ZrOSe (space group I-4m2, No. 119) was studied in GGA-PBEsol, where its volume equals 19.8 Å³/atom. Within PET-MAD-S 1.6 (machine-learned potential), SrPbTi2O6 (space group P4/mmm, No. 123) (biaxially strained by +0.75% in the (001) plane) is found to have a volume of 12.1 Å³/atom.